DFT results

## Pa₃Ni₃Sb₄ (No. 220), spin-unpolarized
r²SCAN+rVV10 results
formation energy from the elements: -0.70 eV/atom

## Gd2NiRuO6 (P21/c)
r²SCAN+U results
formation energy from the elements: -2.57 eV/atom

## AlB2-type HfB₂ (No. 191)
PBE results
formation energy from the elements: -1.01 eV/atom
measured: formation enthalpy = -336.2 kJ/mol (hexagonal)

## Li2Sr (Fd-3m)
r²SCAN results
formation energy from the elements: 0.00 eV/atom